r²SCAN gives an O atom (bonded to 1 In, 1 Ga and 1 Zn; to 2 In, 1 Ga and 1 Zn without the defect; 3.15 Å from the defect) at an O vacancy (charge 0; the missing O was bonded to 1 In, 1 Ga and 1 Zn; nearest metals Zn at 1.3 Å, Ga at 2.0 Å, In at 2.4 Å, Ga at 3.2 Å and Ga at 3.5 Å) in InGaZnO₄ quenched into the amorphous state at 270 K ps⁻¹ (remark: not checked against measurements; a learned potential made the glass; with the core hole its sign may differ) an initial-state chemical shift of the O 1s binding energy from its mean in the defect-free film of 0.09 eV and a defect-induced initial-state shift in the O 1s binding energy of the same atom of 0.19 eV. HSE predicts that interstitial B in diamond cubic Si (space group Fd-3m) (charge 0, spin 1/2, about Cs symmetry, nucleus: Si with 4 Si at 2.32 to 2.35 Å, 6.67 Å from the atom with the most spin) (remark: this charge is never the stable one; the isotropic part lacks core polarization) has a ²⁹Si A-tensor principal component of least magnitude of -14.5 MHz, an intermediate-magnitude principal value of the ²⁹Si hyperfine tensor of -15.5 MHz and a ²⁹Si A-tensor eigenvalue of greatest magnitude of -20.7 MHz. rev-vdW-DF2 gives CHC(O)CC(C)O* → CC(O)CC(C)O* + H* on Mo(321) (remark: this method missed its lab check) an ETS − EIS, with the adsorbed reactant as initial state of 0.91 eV. HSE06 at r2SCAN's lattice predicts that N on O's site next to a vacancy of O in Si2N2O (space group Cmc21) (charge -1, Cs symmetry) (remark: the structure may be metastable in r2SCAN) has a ⟨d(N–Si)⟩ over 2 Si neighbors of the defect N of 1.620 Å.